First-principles data

wurtzite ZnO (P63mc), Cu on Zn's site next to a vacancy of O, charge 0, spin 1/2, about Cs symmetry, nucleus: Zn with 4 O at 1.96 to 2.00 Å, 3.22 Å from the atom with the most spin, mean of 2 alike | PBEsol on HSE06 geometries (remark: this charge is never the stable one; not a gapped ground state in this method; the isotropic part lacks core polarization) | isotropic part of the zinc-67 hyperfine coupling -2.05 MHz | ⁶⁷Zn anisotropic hyperfine constant b (A∥ = a + 2b) -0.41 MHz